With r²SCAN+U, we obtain for trigonal LiMnO4Rh (No. 152) (element: Li) a mean binding energy of the Li of 4.54 eV, a mean voltage for removing all the Li of 4.54 V, a swelling with the Li, against the emptied crystal of -0.3 %, an energy above rivals with all the Li removed of 176 meV per atom and a largest strain on taking out all its Li of 0.4 %.
Calculations on triclinic AsFe6Li10MnO32P7 (No. 1) (element: Li) with r²SCAN+U yield a mean binding energy of the Li of 3.93 eV, a mean voltage for removing all the Li of 3.93 V, a swelling with the Li, against the emptied crystal of 9.6 %, an energy above rivals with all the Li removed of 84 meV per atom and a specific energy as a cathode for Li of 833 Wh/kg.
Calculations on monoclinic Co11F4Li22O20 (No. 5) (element: Li) with r²SCAN+U yield a mean binding energy of the Li of 3.23 eV, a mean voltage for removing all the Li of 3.23 V, a swelling with the Li, against the emptied crystal of 36.1 %, an energy above rivals with all the Li removed of 247 meV per atom and a specific energy as a cathode for Li of 1593 Wh/kg.
Calculations on triclinic FFeLiO4S (No. 2) (element: Li) with r²SCANh yield a mean binding energy of the Li of 4.11 eV, a mean voltage for removing all the Li of 4.11 V, a swelling with the Li, against the emptied crystal of 0.9 % and a calculated band gap with all the Li removed of 2.52 eV.
Calculations on orthorhombic FLi2O2V (No. 63) (element: Li) with r²SCAN+U yield a mean binding energy of the Li of 3.32 eV, a mean voltage for removing all the Li of 3.32 V, a swelling with the Li, against the emptied crystal of 10.8 % and an energy above rivals with all the Li removed of 161 meV per atom.